Computed values

Task: estimate the PBEsol result for tetragonal (P42/nmc) ZrO2 with Zn on 3.12% of the cation sites and Mo on 3.12% of the cation sites (stress-free, one quasi-random Zr30ZnMoO64 cell) (remark: the same calculation in r2SCAN+rVV10 missed its lab check).
Answer: mean static permittivity (at fixed strain) 48.6, lowest principal static permittivity (at fixed strain) 21.0, middle principal static permittivity (at fixed strain) 60.6 and highest principal static permittivity (at fixed strain) 64.2

Q: What does r²SCAN with HSE06 band edges give for an Ag atom occupying a Si lattice site (Ag_{Si}) in α-Si3N4 (space group P31c) (6c Wyckoff site, 4 N neighbors, mean distance 1.74 Å) (remark: less sure for a partly filled d or f shell; an unsure finite-size correction; the host's gap may be too narrow)?
A: The transition level above valence band (-2/-3) is 3.67 eV and the transition level below conduction band (-2/-3) is 2.46 eV.

Q: What does r2SCAN give for an O atom (bonded to 4 In; 3.56 Å from the defect) at an O vacancy (charge +2; the missing O was bonded to 4 In; nearest metals In at 1.7 Å, In at 2.1 Å, In at 2.3 Å, In at 2.5 Å and Zn at 3.2 Å) in amorphous oxide with a metal composition of In:Ga:Zn = 5:1:6 (remark: such values missed their lab check; a learned potential made the glass; includes a lasting rearrangement of the glass)?
A: The quadrupole coupling C_Q of ¹⁷O is 3.44 MHz and the field-gradient asymmetry η is 0.60.

Q: What does transition-state theory on rev-vdW-DF2 on r²SCAN+rVV10 geometries give for one Kr atom in amorphous SiBCN containing 8 atomic percent hydrogen (modeled as Si28B24N54C8H10) (remark: not checked against measurements; the glass is a bond-switching model; may hold only below about 10^5 Pa; uncertain by an order of magnitude or more; a real film may be far more permeable)?
A: The log10 of the permeability in mol/(m s Pa) (dilute gas, 25 °C, median over 5 cells) is -53.5.

Q: What does r²SCAN+rVV10 give for a free-standing (111) slab of monoclinic (P21/c) ZrO2 with 8 cation layers (each face losing 4 O per 49 Å² and gaining 2 F for every O lost) (remark: not checked against measurements)?
A: The change from the bulk in the spacing between cation layers 1 and 2 (counted from the surface, mean of both faces) is 2.9 %, the change from the bulk in the spacing between cation layers 2 and 3 (counted from the surface, mean of both faces) is 0.1 %, the change from the bulk in the spacing between cation layers 3 and 4 (counted from the surface, mean of both faces) is 0.1 % and the change from the bulk in the spacing between cation layers 4 and 5 (counted from the surface, mean of both faces) is 0.1 %.

Q: What does TASK give for V_O near the a-HfO2/a-InGaZnO4 interface (0.0 angstroms inside the HfO2 (amorphous) from interface 1) (remark: one site in one model; a metastable level in HSE06; includes a wider rearrangement of the stack; the same calculation in HSE06 missed its lab check)?
A: The transition level above valence band of amorphous InGaZnO4 (+1/0) is 2.00 eV.

Q: What does r2SCAN give for a F atom occupying a N lattice site (F_{N}) in zinc-blende BN?
A: The distance from the F atom to its nearest neighbour, B (charge +1) is 1.70 Å and the displacement of the F atom from the lattice site (charge +1) is 0.12 Å.

Task: estimate the PBEsol result for polar orthorhombic (Pca21) Hf0.5Zr0.5O2 with La on 12.5% of the cation sites and Nb on 12.5% of the cation sites (stress-free, one Hf12Zr12La4Nb4O64 SQS, monodomain, 1 = long axis, 3 = polarization direction with fluorite as the nonpolar reference) (remark: not checked against measurements; linear only in small strains).
Answer: elastic constant C11 210 GPa, elastic constant C22 331 GPa, elastic constant C33 264 GPa, elastic constant C23 101 GPa, elastic constant C13 37 GPa and elastic constant C12 89 GPa